Calculated properties

Crystal	Space group	Functional	Result
Y₃MgSc₃S₈	R3̄m, No. 166	DFT-r2SCAN	electron occupation of the 4d subshell per yttrium atom 2.1; electron occupation of the 3d subshell per scandium atom 1.8; electron occupation of the 3p subshell per sulfur atom 4.8; EF-referenced center of mass of the occupied S 3p partial DOS -4.93 eV
VRh₂Zn	P4/mmm, No. 123	DFT-r2SCAN	electron occupation of the 3d subshell per vanadium atom 3.7; EF-referenced center of mass of the occupied V 3d partial DOS -2.68 eV; electron occupation of the 4d subshell per rhodium atom 8.5; EF-referenced center of mass of the occupied Rh 4d partial DOS -3.14 eV; electron occupation of the 3d subshell per zinc atom 10; EF-referenced center of mass of the occupied Zn 3d partial DOS -7.38 eV
beta-TiFeH	Pmma	DFT-r2SCAN	electron occupation of the 3d subshell per titanium atom 2.9; EF-referenced center of mass of the occupied Ti 3d partial DOS -2.16 eV; electron occupation of the 3d subshell per iron atom 6.9; EF-referenced center of mass of the occupied Fe 3d partial DOS -2.24 eV; electron occupation of the 1s subshell per hydrogen atom 1.3; EF-referenced center of mass of the occupied H 1s partial DOS -7.42 eV
LaYMg₂	P4/mmm, No. 123	DFT-r2SCAN	electron occupation of the 5d subshell per lanthanum atom 2.8; EF-referenced center of mass of the occupied La 5d partial DOS -1.08 eV; electron occupation of the 4f subshell per lanthanum atom 0.1; EF-referenced center of mass of the occupied La 4f partial DOS -0.61 eV; electron occupation of the 4d subshell per yttrium atom 2.5; EF-referenced center of mass of the occupied Y 4d partial DOS -1.05 eV
NaTlRaO₃	C2/c, No. 15	DFT-r2SCAN	electron occupation of the 6s subshell per thallium atom 0.9; thallium 6s band centre (filled states only, valence band top at zero) -5.01 eV; electron occupation of the 6p subshell per thallium atom 0.9; thallium 6p band centre (filled states only, valence band top at zero) -2.41 eV; electron occupation of the 2p subshell per oxygen atom 5.1; oxygen 2p band centre (filled states only, valence band top at zero) -1.31 eV
SrRhPtSn2	P4/nmm	DFT-r2SCAN	electron occupation of the 4d subshell per rhodium atom 8.5; EF-referenced center of mass of the occupied Rh 4d partial DOS -2.39 eV; electron occupation of the 5d subshell per platinum atom 9.2; EF-referenced center of mass of the occupied Pt 5d partial DOS -3.54 eV; electron occupation of the 5s subshell per tin atom 1.5; EF-referenced center of mass of the occupied Sn 5s partial DOS -7.77 eV
CaAg₂Te₂	P3̄m1, No. 164	r2SCAN+rVV10	electron occupation of the 4d subshell per silver atom 9.9; silver 4d band centre (filled states only, valence band top at zero) -4.09 eV; electron occupation of the 5s subshell per tellurium atom 1.8; tellurium 5s band centre (filled states only, valence band top at zero) -11.22 eV; electron occupation of the 5p subshell per tellurium atom 5.1; tellurium 5p band centre (filled states only, valence band top at zero) -2.62 eV
Na₄Li₂SnO₅	I4mm, No. 107	DFT-r2SCAN	electron occupation of the 5s subshell per tin atom 0.7; tin 5s band centre (filled states only, valence band top at zero) -5.55 eV; electron occupation of the 5p subshell per tin atom 1.0; tin 5p band centre (filled states only, valence band top at zero) -2.92 eV; electron occupation of the 2p subshell per oxygen atom 5.3; oxygen 2p band centre (filled states only, valence band top at zero) -1.36 eV